Computed values

CoSi₂ (Fm3̄m), one extra Cl atom, in a Co site, the original Co pushed off it
functional: PBEsol + defect scattering theory
remark: not checked against measurements; less reliable, as a host atom has left its site; probably only metastable against splitting into two defects
specific residual resistivity (dilute limit): 22.1 μΩ cm per at.%

LiAl (Fd-3m), interstitial C next to a vacancy of Li, in a hole beside the vacant site
functional: RPBE + defect scattering theory
remark: not checked against measurements; may depend on the cell's size
specific residual resistivity (dilute limit): 116 μΩ cm per at.%

Al₃Zr (Pm3̄m), V_Al-Nᵢ
functional: LAK + defect scattering theory
remark: not checked against measurements
specific residual resistivity (dilute limit): 12.3 μΩ cm per at.%

Ru₂Si (Pnma), V_Ru-Nᵢ, vacancy on the 4c Ru site whose nearest neighbor is Si at 2.44 Å, in a hole beside the vacant site
functional: RPBE + defect scattering theory
remark: not checked against measurements
Tr(Δρ_0)/(3c) (c → 0): 67.6 μΩ cm per at.%

CuAl (C2/m), rearranged defect that began as H on Al's site, begun on the 4i Al site whose nearest neighbor is Cu at 2.50 Å, cell with β = 125°
functional: LAK + defect scattering theory
remark: not checked against measurements; a host atom left its site as it relaxed
Tr(Δρ_0)/(3c) (c → 0): 7.29 μΩ cm per at.%

PdSi (Pnma), added Cl atom, having taken the site of one Si, which it pushed off
functional: LAK + defect scattering theory
remark: not checked against measurements; less reliable, as a host atom has left its site
Tr(Δρ_0)/(3c) (c → 0): 51.9 μΩ cm per at.%

Cu (Fm-3m), interstitial H next to a vacancy of Cu
functional: RPBE + defect scattering theory
specific residual resistivity (dilute limit): 3.04 μΩ cm per at.%

Cu₂Al₃ (P3̄m1), V_Al-Cᵢ, Al(1a) vacancy
functional: RPBE + defect scattering theory
remark: not checked against measurements; only metastable, as the same atoms are lower as a pair
Tr(Δρ_0)/(3c) (c → 0): 30.7 μΩ cm per at.%

Al₅Mo (R3̄c), reconfigured defect derived from C substituting for Al, relaxed from the 12c Al position
functional: PBEsol + defect scattering theory
remark: not checked against measurements; a host atom left its site as it relaxed; another form has nearly the same energy
Tr(Δρ_0)/(3c) (c → 0): 52.8 μΩ cm per at.%

Al₃Ti (I4/mmm), V_Al-Oᵢ, vacancy on the 2b Al site, in a hole beside the vacant site, D022 structure
functional: r2SCAN + defect scattering theory
remark: not checked against measurements
Tr(Δρ_0)/(3c) (c → 0): 20.2 μΩ cm per at.%
dρ_0,a/dc (c → 0): 16.3 μΩ cm per at.%
residual resistivity increase per at.% of defects along [001], dilute limit: 28.0 μΩ cm per at.%

Al6Re (Cmcm), interstitial N next to a vacancy of Al, vacancy on the 8g Al site, in a hole beside the vacant site
functional: RPBE + defect scattering theory
remark: not checked against measurements; only the initial slope, as a whole at.% may add far less; may not be converged with the cell's size
Tr(Δρ_0)/(3c) (c → 0): 89.1 μΩ cm per at.%